Computed values

1. Q³ α-cristobalite SiO$_{2}$(101) surface (4.9 SiOH nm⁻²), band of the Hf-H stretch of HfH bonded to four O (one mode per cell) at the reacting site after the step O-Hf(OMe)3* → O-HfH(OMe)2* + H2C=O (earlier: Hf(OMe)4 monomer binds at O-H and loses OMe as MeOH), 1.6 nm² cell: GGA-PBEsol (remark: another conformer than in r2SCAN+rVV10; the product may have lower forms) d$_{avg}$ of the bonds involved in the stretching mode 1.843 Å